transition-state theory on r²SCAN+rVV10 gives the reaction O-Ga(NMe2)2* + H → O-Ga(NMe2)* + HNMe2 (ligand's removal by a hydrogen atom; following O-H* + Ga(NMe2)3 → O-Ga(NMe2)2* + HNMe2; the grafted Ga is bonded to one O and one OH of the surface) on α-cristobalite SiO2(101) with 4.9 single silanols per nm² (1.63 nm² cell) (remark: not checked against measurements; the saddle may be that of another motion) a log10 of the gas-surface reaction rate in s⁻¹ per free site at a reactant gas pressure of 1 Torr and 100 °C of 5.0, a log10 of the gas-surface reaction rate in s⁻¹ per free site at a reactant gas pressure of 1 Torr and 200 °C of 5.1, a log10 of the gas-surface reaction rate in s⁻¹ per free site at a reactant gas pressure of 1 Torr and 300 °C of 5.1 and a log10 of the gas-surface reaction rate in s⁻¹ per free site at a reactant gas pressure of 1 Torr and 400 °C of 5.2.